Simulation summary

SnCd5SeTe5 (space group Pm)
functional: r2SCAN meta-GGA
average distance from the Cd site to its 6 nearest neighbors: 3.239 Å

Cd3Ge5Se2Te6 (space group Cm)
functional: DFT (PBEsol)
average distance from the Cd site to its 6 nearest neighbors: 2.968 Å

AuLaCd₂Te₄ (space group P2/m)
functional: r2SCAN meta-GGA
average distance from the Cd site to its 6 nearest neighbors: 3.088 Å

Cd₇S₅Se₂ (space group C2/m)
functional: r2SCAN meta-GGA
average distance from the Cd site to its 6 nearest neighbors: 2.762 Å

Cd₅SnS₃TeSe₂ (space group Cm)
functional: r2SCAN meta-GGA
average distance from the Cd site to its 6 nearest neighbors: 2.843 Å